Calculations on NaMnBi in P4/nmm with r²SCAN yield a calculated widest gap near the Fermi level of 0.775 eV and a calculated gap between filled and empty levels of 0.775 eV.
With EAM (force field), we obtain for the (110) surface of AgAl3 in P4/nmm (6.1 Å film) a surface energy of 0.97 J/m2.
With HSE06, we obtain for a neutral magnesium vacancy (V_Mg) in MgHfAl2 in No. 123 (supercell size: 32 atoms) a density of states within about 0.4 eV of the Fermi level of 0.261 states/eV per atom.
With rVV10, we obtain for CaNbRh2 (110) in No. 123 (8.9-Å-thick slab) a calculated band gap of 0.00 eV.
With LDA, we obtain for Sc substituting for In (site 2 of 3) in InGaN2 in Pm (1 in 6) (remark: doubtful: it includes the strain energy of another functional's geometry) a substitution energy of -3.49 eV.
With HSE06, we obtain for a neutral germanium-on-rhodium antisite defect (Ge_Rh) (14-fold site) in Mg2Rh3Ge2 in No. 166 (supercell size: 28 atoms) a density of states within about 0.4 eV of the Fermi level of 0.239 states/eV per atom.
With r²SCAN, we obtain for a film with its surfaces parallel to the (100) planes of Hf2In5 (ca. 10 Å thick, outermost indium exchanged for zinc) a work function of 3.95 eV.
Calculations on Fe12CoNiPt2 in No. 139 with r²SCAN yield a volume of 12.3 Å³/atom.
With HSE06, we obtain for ZrTiCu (100) in No. 129 (7.6-Å-thick slab) (remark: doubtful: it includes the strain energy of another functional's geometry) a surface energy of 2.08 J/m2.
With SCAN, we obtain for a cadmium atom occupying an arsenic lattice site (Cd_As) in KAs4O6Br in No. 191 (1/12 substitution) (remark: doubtful: it includes the strain energy of another functional's geometry) a substitution energy of 2.37 eV.
Calculations on RbKScSbTe4 in No. 10 with PET-OMAD-S+D3(BJ) (machine-learned potential) yield a formation energy of -0.87 eV/atom.
Calculations on a neutral selenium vacancy (V_Se) in Sc2BiSe in No. 160 (28-atom host supercell, chemical potentials taken from the elemental phases) with r²SCAN yield a formation energy of 4.63 eV.
With r²SCAN, we obtain for a cobalt atom occupying a nickel lattice site (Co_Ni) (site 3 of 3) in Ba6Ni5O15 in No. 155 (1/5 substitution) a lattice constant a of 9.941 Å, a lattice constant c of 12.69 Å, a mean distance from the doped site to its 6 nearest neighbours of 1.895 Å and a change in volume per atom of -0.132 %.
With HSE12s, we obtain for ScRhPtIn (100) in No. 119 (6.4-Å-thick slab) a density of states within about 0.2 eV of the Fermi level of 0.402 states/eV per atom.
Calculations on a titanium atom occupying a chromium lattice site (Ti_Cr) in CrSbSe3 in No. 62 (1/8 substitution) with PBEsol yield a substitution energy of -1.41 eV.
With rev-vdW-DF2, we obtain for a tantalum atom occupying a calcium lattice site (Ta_Ca) in Ca2Zn7Al in No. 115 (1/8 substitution) a density of states within about 0.4 eV of the Fermi level of 0.423 states/eV per atom.
With MACE-MPA-0 (machine-learned potential), we obtain for a neutral titanium vacancy (V_Ti) (6-fold site) in Ti2Te3 in No. 148 (30-site supercell, μ_Te at the Te-rich limit) a formation energy of -0.27 eV.
With r²SCAN, we obtain for CaMgIn in I4/mmm a density of states within about 0.4 eV of the Fermi level of 0.611 states/eV per atom.
Calculations on a 2D sheet of TiNiSnS3 in No. 11 (2-layer stack) with r2SCAN+rVV10 yield a work function of 4.06 eV.
With rMS-RPBEl, we obtain for Ti7As2S2 in No. 44 a density of states within about 0.4 eV of the Fermi level of 0.629 states/eV per atom.
With r2SCAN+rVV10, we obtain for Li substituting for Cu in Sc2Rh5CuB2 in P4/mbm (1 in 4) a density of states within about 0.4 eV of the Fermi level of 0.438 states/eV per atom.
With HSE06, we obtain for Mg3ZnO4 (100) in No. 44 (5.2-Å-thick slab) a calculated smallest direct gap of 3.798 eV.
Calculations on Ta4WC5 (110) in No. 139 (8.8-Å-thick slab) with MACE-MPA-0 (machine-learned potential) yield a surface energy of 1.73 J/m2.
With r²SCAN, we obtain for a gallium atom occupying an aluminum lattice site (Ga_Al) (4-fold site) in CaAgAl6 in No. 123 (1/24 substitution) a substitution energy of 0.03 eV.
With LDA, we obtain for FeCo7 (11-20) in No. 187 (3.7-Å-thick slab) a magnetic moment of 1.97 μB/atom.
Calculations on KNa2 in No. 194 with HSE06 yield a calculated band gap of 0.00 eV.
With HSE06, we obtain for a 2D sheet of WSnS2Se2 in No. 8 (layer count 1) (remark: doubtful) a work function of 5.91 eV.
With HSE06, we obtain for a neutral lithium-on-antimony antisite defect (Li_Sb) in Rb2Li4SbBi in No. 25 (supercell size: 32 atoms) a calculated widest gap near the Fermi level of 0.345 eV, a calculated gap between filled and empty levels of 0.000 eV, a net spin moment of the cell of 2 μB and a largest spin moment on one atom of 0.039 μB.
With SevenNet-l3i5 (machine-learned potential), we obtain for Ta4ZnGaC2 (11-20) in No. 187 (6.2-Å-thick slab) a surface energy of 2.16 J/m2.
With LDA, we obtain for SbP5 in No. 8 a calculated gap between filled and empty levels of 0.000 eV.
Calculations on Fr2TaCl6 (111) in No. 225 (12.0-Å-thick slab) with r²SCAN yield a mean distance to the nearest neighbour of 2.699 Å, a distance between the film's outermost nuclei of 8.934 Å and a shortest distance between two atoms of 2.407 Å.
With PET-OMat-S+D3(BJ) (machine-learned potential), we obtain for In4Al4PNAs6 in No. 121 a shear modulus (Hill average) of 32.74 GPa, a Young's modulus (Hill average) of 84.88 GPa, a highest zone-centre vibration of the computed cell of 463.2 cm⁻¹, an energy of mixing from In2Al2PAs3 and In2Al2NAs3 in the P-4m2 structure of -6.684 meV/atom, a Poisson's ratio (Hill average) of 0.296 and a Vickers hardness (empirical estimate) of 4.943 GPa.